DFT results

Within r²SCAN+rVV10, amorphous 65.8SnO2-14.6Ga2O3-12In2O3-7.6ZrO2 (mol%) (remark: a learned potential made the glass) is found to have a density ρ of 6.317 g/cm3, a modulus of elasticity of 131 GPa, a cation coordination number (mean) of 5.67, a mean bond distance of 2.065 Å and a ΔE_form of -1.93 eV per atom.